Computed values

hybrid DFT (HSE06) run on monoclinic ZrO2, F_{O}–Va_{O} pair, most favourable atomic arrangement for each defect charge (remark: the supercell may bias an open shell's anisotropy; not checked against measurements) finished: minimum principal component of the elastic dipole tensor for q = 0 (positive = expansive) = -2.6 eV, intermediate principal elastic dipole component, charge 0 (sign convention: positive = expansive) = -0.1 eV, maximum eigenvalue of the elastic dipole tensor P_ij for q = 0 (positive = expansive) = 4.9 eV
hybrid DFT (HSE06) run on InP, O_{i} center, most favourable atomic arrangement for each defect charge finished: minimum principal component of the elastic dipole tensor for q = 0 (positive = expansive) = 3.0 eV, intermediate principal elastic dipole component, charge 0 (sign convention: positive = expansive) = 3.2 eV, maximum eigenvalue of the elastic dipole tensor P_ij for q = 0 (positive = expansive) = 12.2 eV
hybrid DFT (HSE06) run on monoclinic HfO2 [P21/c], interstitial O, in its lowest form at each charge (remark: the supercell may bias an open shell's anisotropy; not checked against measurements) finished: P_min (q = +1, E_F at VBM), lowest principal value of the elastic dipole tensor P_ij (P > 0 for expansion) = 0.8 eV, intermediate principal value of the elastic dipole tensor (positive = expansive) for charge state +1, Fermi level at the VBM = 11.3 eV, elastic dipole tensor, max. principal value (q = +1, E_F at VBM, > 0 for expansion) = 13.4 eV
DD-r2SCAN run on AlN, Si_{Al}–Si_{Al} pair, most favourable atomic arrangement for each defect charge (remark: the pair may not be bound; not checked against measurements) finished: P_min (q = +2, E_F at VBM), lowest principal value of the elastic dipole tensor P_ij (P > 0 for expansion) = -16.1 eV, intermediate principal value of the elastic dipole tensor (positive = expansive) for charge state +2, Fermi level at the VBM = -15.9 eV, elastic dipole tensor, max. principal value (q = +2, E_F at VBM, > 0 for expansion) = 3.8 eV